Calculated properties

1. gas-phase ligand exchange between AlF3 and BH3 to form AlHF2 and BH2F: CCSD(T)//ωB97X-D3(BJ) (remark: not checked against measurements) Δ_rH(298 K) 22.1 kJ mol⁻¹
2. electron-impact ion-pair formation from gas-phase NSi2H6 yielding rearranged SiH3N⁺ and the SiH3⁻ anion, parent molecule: disilylaminyl radical: PBE0-D3(BJ)//ωB97X-D3(BJ) (remark: not checked against measurements) 0 K thermochemical limit for the reaction 9.65 eV
3. B1-phase ZnO with Li occupying 8.33% and In occupying 8.33% of cation sites, stress-free, one quasi-random Zn40Li4In4O48 cell: HSE06 on r2SCAN+rVV10 geometries (remark: this method missed its lab check) computed VBM–CBM gap (counting any defect levels) 2.74 eV
4. (0001)-oriented α-Al2O3 with its surface hydroxylated to 15.3 bridging OH per nm², C atom (in a molecule with no bond to the surface; bonded to 3 F and C; one of 2 alike) of intact adsorbed hexafluoroacetylacetone (enol), coverage 0.73 per nm²: PBEsol ΔSCF on r2SCAN+rVV10 geometries (remark: its lab check passed, but had no case like this; at best metastable, as a reacted form is lower; less sure, as electrons probably drifted into a level that the hole pulls down) C 1s core ionization energy (relative to the vacuum level of the surface with no adsorbate, calibrated using one experimental peak) 297.41 eV
5. amorphous In-Ga oxide (In:Ga = 2:1), Ga atom (bonded to 5 O; 3.88 Å from the defect) at an O vacancy holding two H (charge 0; as two H on metals; the missing O was bonded to 4 In; nearest metals In at 2.1 Å, In at 2.2 Å, In at 2.6 Å, In at 2.6 Å and In at 3.5 Å): LAK on r2SCAN geometries (remark: such values missed their lab check; a learned potential made the glass) C_Q(⁷¹Ga) 6.4 MHz
6. amorphous In-Ga-Zn oxide (In:Ga:Zn = 2:1:2), In atom (neighbours O at 2.08, 2.13, 2.14, 2.14 and 2.16 Å; nearest metal Ga at 3.12 Å; 4.3 Å from the defect) at an O vacancy (charge +1; the missing O was bonded to 1 In and 2 Ga; nearest metals Ga at 1.6 Å, Ga at 2.0 Å, In at 2.5 Å, Zn at 3.4 Å and Zn at 3.5 Å): HSE06 on r2SCAN geometries (remark: not checked against measurements; a learned potential made the glass; the structure isn't a minimum in HSE06; it may ionize in a larger cell; this method's Ga and In couplings were 30 to 70% too small in two measured radicals; the isotropic part lacks core polarization; this form is never the stable one in HSE06) ¹¹⁵In Fermi contact hyperfine coupling 71.0 MHz, smallest-magnitude eigenvalue of the In-115 hyperfine matrix 69.4 MHz, principal hyperfine parameter A_ii of ¹¹⁵In (second largest in magnitude) 69.8 MHz, ¹¹⁵In hyperfine coupling tensor principal component (largest in magnitude) 73.8 MHz
7. the reaction CCHCH2CHCCHCH2CO* → CCHCH2CHCCCH2CO* + H* on Ir(111): rev-vdW-DF2 (remark: this method missed its lab check) activation energy from the adsorbed reactant 0.63 eV
8. homogeneous gas-phase protolytic reaction between Al(CH3)2Cl and HI producing Al(CH3)ClI and CH4: ωB97M-V//ωB97X-D3(BJ) Δ_rH(298 K) -140.7 kJ mol⁻¹, reaction Gibbs energy Δ_rG at 100 °C and 1 bar -140.1 kJ mol⁻¹, reaction Gibbs energy Δ_rG at 200 °C and 1 bar -139.9 kJ mol⁻¹, reaction Gibbs energy Δ_rG at 300 °C and 1 bar -139.5 kJ mol⁻¹, reaction Gibbs energy Δ_rG at 400 °C and 1 bar -138.9 kJ mol⁻¹
9. one Li atom on suspended single-layer 1H-WS2 containing one W vacancy: rev-vdW-DF2 on r2SCAN+rVV10 geometries (remark: not checked against measurements; a trap on the path costs more to leave; leaving the opening costs more) cross-layer diffusion barrier starting at the landing site 0.04 eV
10. amorphous phase of InGaZnO4 (3 K/ps quench), Ga atom (bonded to 5 O; 3.95 Å from the defect) at an O vacancy (charge 0; the missing O was bonded to 1 In, 1 Ga and 2 Zn; nearest metals Zn at 1.7 Å, Ga at 1.8 Å, Zn at 2.3 Å, In at 2.4 Å and Zn at 2.9 Å): LAK on r2SCAN geometries (remark: such values missed their lab check; a learned potential made the glass) C_Q(⁷¹Ga) -13.5 MHz
11. monoclinic ZrO2(-111), hydroxylated (4.5 bridging OH per nm²), reaction [C2H3O2]* + Ru(tmm)(CO)3 → [C2H3O2]Ru(tmm)(CO)2* + CO (Ru(tmm)(CO)3 = tricarbonyl(trimethylenemethane)ruthenium) at a full inhibitor layer of acetic acid (bound by AcOH + OH* → C2H3O2* + H2O; 4.5 per nm²), less one molecule per cell,, 1.33 nm² cell, gas at 10 Pa: transition-state theory on HSE06-D3(BJ)//r2SCAN+rVV10 (remark: not checked against measurements; an unconfirmed saddle; with estimated vibrations) log k (base 10, k in s⁻¹) for the surface reaction from the adsorbed state at 250 °C -7.0
12. the gas-phase reaction VEt4 + NH3 → VEt3(NH2) + C2H6: transition-state theory on ωB97M-V//PBE0-D3(BJ) (remark: not checked against measurements; the barrier from the reactants' complex may be much higher) log10 of the effective first-order rate constant in s⁻¹ for 100 Pa of coreactant at 200 °C -6.8, log10 of the effective first-order rate constant in s⁻¹ for 100 Pa of coreactant at 300 °C -5.2, log10 of the effective first-order rate constant in s⁻¹ for 100 Pa of coreactant at 400 °C -4.1
13. HfO2(-111) (monoclinic, hydroxylated, 2.3 terminal OH nm⁻² + 2.3 bridging OH nm⁻²), surface Hf atom (bonded to 6 O, and to N of the adsorbate; 1.7 Å below the adsorbate-free surface's top heavy atom) beside the adsorbed product of the step O-Hf(NEtMe)3* + H2O → O-Hf(NEtMe)2(OH)* + HNEtMe (earlier: Hf(NEtMe)4 binds at O-H and loses NEtMe as HNEtMe), coverage 0.76 per nm²: r2SCAN ΔSCF on r2SCAN+rVV10 geometries (remark: its lab check passed, but had no case like this; the product may have lower forms; less sure for a transition metal in a compound) hafnium 4f7/2 core-electron binding energy shift (ΔCEBE) from the same level in the substrate 0.07 eV, initial-state contribution to the Hf 4f7/2 core-level shift relative to the substrate peak 0.09 eV, Hf 4f7/2 XPS shift due to final-state effects, measured from the substrate's own peak -0.02 eV
14. bare TiN(100), reaction [C6H6N]* + Ru(tmm)(CO)3 → [C6H6N]Ru(tmm)(CO)2* + CO (Ru(tmm)(CO)3 = tricarbonyl(trimethylenemethane)ruthenium) at a full inhibitor layer of aniline (bound by aniline → C6H6N* + ½ H2; 4.5 per nm²), less one molecule per cell,, 1.78 nm² cell, gas at 10 Pa: transition-state theory on rev-vdW-DF2//r2SCAN+rVV10 (remark: not checked against measurements; an unconfirmed saddle; with estimated vibrations) log k (base 10, k in s⁻¹) for the surface reaction from the adsorbed state at 250 °C -9.2
15. one Pt atom on free-standing monolayer 1T-ZrS2 with two S vacancies, one in each face and as close as they can be, at the transition state for passing through: r2SCAN+rVV10 (remark: the spin state depends on the k-mesh) Pt magnetic moment (Hirshfeld) 0.02 μ_B, total spin moment of the cell 2 μ_B
16. NH2(a) → NH(a) + H(a) on Si-terminated t-MoSi2(112) predosed to a coverage of 9.7 N atoms/nm², 1.24 nm² cell: optB88-vdW//rev-vdW-DF2 (remark: the same calculation in rev-vdW-DF2 missed its lab check on clean surfaces' barriers; the surface itself rearranges; the layer rearranges into a lower form than its reference; the layer has a lower arrangement that the search missed; the barrier may be too high, as the path starts above the reactants' lowest state; may include a further rebuilding of the surface; the barrier may be too low, as DFT didn't follow the whole path) E_a,rev (from separately adsorbed products) 2.51 eV